Computed values

CdIn2S4 in Fd-3m was studied in DFT-PBE, where its hole conductivity effective mass (directional harmonic mean) equals 1.002 m_e. Experimentally, it has a hole mass of 0.3 m_e. Within PW91, CdSiCS in P3m1 is found to have a hole conductivity effective mass (directional harmonic mean) of 0.467 m_e. NaCuO in I4/mmm was studied in DFT-PBE, where its hole conductivity effective mass (directional harmonic mean) equals 3.613 m_e. Within DFT-PBEsol, BAl3N4 in Cm is found to have a hole conductivity effective mass (directional harmonic mean) of 0.819 m_e. Within DFT-PBEsol, monoclinic HfO2 (remark: doubtful) is found to have a hole conductivity effective mass (directional harmonic mean) of 2.569 m_e. Within WC, Ge5SiN8 in I-4 (+2% biaxial strain in the (001) plane) (remark: doubtful) is found to have a hole conductivity effective mass (directional harmonic mean) of 1.458 m_e. wurtzite BN (-1.2% uniaxial strain along [1-100]) was studied in GFN1-xTB (tight binding), where its hole conductivity effective mass (directional harmonic mean) equals 0.985 m_e, its elastic strain energy equals 2.350 meV per atom and its uniaxial stress σ (positive in tension) equals -10.69 GPa. SrHfO2F2 in R3m was studied in WC (remark: doubtful), where its hole conductivity effective mass (directional harmonic mean) equals 7.779 m_e. Within DFT-PBE, Zn4S3Se in P3m1 is found to have a hole conductivity effective mass (directional harmonic mean) of 0.388 m_e. MgCd5S3Se3 in Pm was studied in DFT-PBE, where its hole conductivity effective mass (directional harmonic mean) equals 0.301 m_e. Within PBE+D3(BJ), KCuH2O2 in Pm (remark: doubtful) is found to have a hole conductivity effective mass (directional harmonic mean) of 3.565 m_e. Within PBE+D3(BJ), YSb3Te6 in Cm (on the lattice of BiSb3Te6) (remark: doubtful: the gap is so narrow that the bands may be inverted) is found to have a hole conductivity effective mass (directional harmonic mean) of 0.175 m_e. Within PBE+D3(BJ), GeSi3O8 in C2 is found to have a hole conductivity effective mass (directional harmonic mean) of 2.485 m_e. Within PW91, YSc2In3N6 in C2/m (remark: doubtful) is found to have a hole conductivity effective mass (directional harmonic mean) of 0.667 m_e. Within DFT (r2SCAN), CdMgC2S6 in R-3 (+1% biaxial strain in the (0001) plane, other dimensions held) is found to have a hole conductivity effective mass (directional harmonic mean) of 1.143 m_e, an elastic strain energy of 1.716 meV per atom and a mean biaxial stress (tension positive) of 1.494 GPa. Within DFT-PBE, Sr2LaFeO6 in R-3 (remark: doubtful) is found to have a hole conductivity effective mass (directional harmonic mean) of 2.308 m_e.